DFT results

With v2-sregTM, we obtain for barium-site zirconium (7-fold site) in triclinic Ba3Zn3Ga (space group P-1) (1 in 12) a density of states within about 0.4 eV of the Fermi energy of 0.817 states/eV per atom.
Calculations on monoclinic Pt3Pd2Ga (space group C2/m) with r2SCAN yield a unit-cell parameter a of 4.861 angstrom, a b lattice parameter of 8.439 angstrom, a c-axis length of 8.913 angstrom, a calculated density of 16.03 g cm⁻³, an average nearest-neighbor distance of 2.676 angstrom and a conventional unit cell angle β of 100.5 °.